Calculated properties

compound & space group & theory & result & lab value \\
\hline
hexagonal NaSe (sodium diselenide) & P-6m2 & r²SCAN & D$_{calc}$ 3.26 g/cm³; formation energy ΔE$_{cp}$ relative to the most competing phases 25 meV atom⁻¹; cohesive energy 2.77 eV/atom & NaSe (Li2O2 type, P63/mmc): density 3.35 g/cm³ \\
rhombohedral CeZr$_3$NbN$_5$ & R3m & r²SCAN & D$_{calc}$ 7.74 g/cm³; cohesive energy 6.90 eV/atom; density of states at the Fermi energy 0.41 per eV per atom & - \\
tetragonal Zr$_4$MnN$_2$ & I4/mmm & r²SCAN & D$_{calc}$ 6.71 g/cm³; cohesive energy 6.20 eV/atom; density of states at the Fermi energy 0.599 per eV per atom & - \\
trigonal LiSrAlF$_6$ (LiSAF) & P-31c & r²SCAN & D$_{calc}$ 3.43 g/cm³; formation energy ΔE$_{cp}$ relative to the most competing phases -2 meV atom⁻¹; cohesive energy 5.23 eV/atom & density 3.45 g/cm³ (trigonal, 300 K) \\
trigonal Sm$_2$Mg$_7$Sb$_7$ & P-3m1 & r²SCAN & D$_{calc}$ 4.98 g/cm³; density of states at the Fermi energy 0.238 per eV per atom & - \\
orthorhombic HgBrCl & Cmc2$_1$ & r²SCAN+D4 & D$_{calc}$ 5.70 g/cm³; formation energy ΔE$_{cp}$ relative to the most competing phases 5 meV atom⁻¹ & HgBrCl (phase not stated): density 5.72 g/cm³ \\
rhombohedral NaSrCuC$_4$ & R3m & r²SCAN & D$_{calc}$ 2.60 g/cm³; formation energy ΔE$_{cp}$ relative to the most competing phases 272 meV atom⁻¹; cohesive energy 5.12 eV/atom & - \\
tetragonal Li$_2$CdSnS$_4$ & I-42m & r²SCAN & D$_{calc}$ 3.41 g/cm³; formation energy ΔE$_{cp}$ relative to the most competing phases -20 meV atom⁻¹ & - \\
B2 HfOs & - & GGA-PBE & D$_{calc}$ 17.66 g/cm³; cohesive energy 8.07 eV/atom; density of states at the Fermi energy 0.15 per eV per atom & - \\
Na2MnN2 & Ibam & r²SCAN & D$_{calc}$ 3.30 g/cm³; formation energy ΔE$_{cp}$ relative to the most competing phases -29 meV atom⁻¹; cohesive energy 3.37 eV/atom & - \\
cubic K$_3$As (potassium arsenide) & Fm-3m & r²SCAN+rVV10 & D$_{calc}$ 2.50 g/cm³; formation energy ΔE$_{cp}$ relative to the most competing phases 20 meV atom⁻¹; cohesive energy 1.91 eV/atom & K3As (P63/mmc): density 2.14 g/cm³ \\
tetragonal CoPt$_5$P & P4/mmm & r²SCAN & D$_{calc}$ 16.86 g/cm³; cohesive energy 5.40 eV/atom & - \\
Sr2InRuO6 & P21/c & GGA-PBE & D$_{calc}$ 6.03 g/cm³; formation energy ΔE$_{cp}$ relative to the most competing phases 10 meV atom⁻¹; cohesive energy 5.03 eV/atom & - \\
tetragonal LiNi$_3$H$_4$ & I4/mmm & r²SCAN & D$_{calc}$ 6.22 g/cm³; cohesive energy 3.24 eV/atom; density of states at the Fermi energy 0.288 per eV per atom & - \\
TlYS2 & P-3m1 & r²SCAN & D$_{calc}$ 5.58 g/cm³; formation energy ΔE$_{cp}$ relative to the most competing phases 40 meV atom⁻¹; cohesive energy 4.72 eV/atom & - \\
glaserite-type Tl2MoO4 & P-3m1 & r²SCAN & D$_{calc}$ 6.83 g/cm³; formation energy ΔE$_{cp}$ relative to the most competing phases 9 meV atom⁻¹; cohesive energy 4.69 eV/atom & - \\